DFT results

When wurtzite ZnS in P63mc (started as wurtzite) is calculated with PET-OMAD-S (machine-learned potential), the energy relative to the P63mc (form 1) structure is 1.95 meV/atom.
When Hf5S2Se8 in P-3m1 (P-3m1 order with 10% unlike pairs) is calculated with WC (remark: doubtful: it includes the strain energy of another functional's geometry), the energy relative to the P3m1 order is -0.180 meV/atom.
We ran DFT (PBE) on SnO2 in P6222 and found that its mean electron mass is 0.36 electron masses. As measured, SnO2 (P42/mnm) has an electron mass of 0.3 m_e (density-of-states).
We ran DFT (PBEsol) on SnSiO4 in P21 (+0.75% shear strain between [001] and [010]) and found that its mean electron mass is 0.59 electron masses.
We ran DFT (PBE) on tetragonal Mn₅Co₃Pt₂ in P4/mmm, #123 and found that its energy of formation is -0.11 eV per atom.
We ran PET-OMat-S (machine-learned potential) on rhombohedral GeSi₃ in R3m, #160 ((0001) in-plane biaxial strain of -3%) and found that its lowest optical phonon at the zone centre (negative if imaginary) is 90.13 cm⁻¹.
When SnAl in P63/mmc is calculated with MACE-MPA-0 (machine-learned potential), the energy of formation is 0.23 eV per atom.
When orthorhombic HfTiSi₄ in Amm2, #38 is calculated with SevenNet-0 (machine-learned potential), the lowest optical phonon at the zone centre (negative if imaginary) is 86.64 cm⁻¹.
We ran SevenNet-0 (machine-learned potential) on rhombohedral GaAlSb₂ in R3m, #160 (remark: without LO-TO splitting) and found that its top optical phonon is 280 cm⁻¹.
When orthorhombic tridymite (SiO2) in C2221 is calculated with PBE+D4 (remark: doubtful), the hole mass (harmonic mean over directions) is 2.306 m_e.
When In2GaAlO6 in Cm is calculated with RPBE, the mean electron mass is 0.22 electron masses.
We ran r2SCAN meta-GGA on hexagonal HfN in P6₃/mmc, #194 and found that its density of states within about 0.2 eV of the Fermi level is 0.260 states/eV per atom and its mean Fermi velocity is 5.277 10⁵ m/s.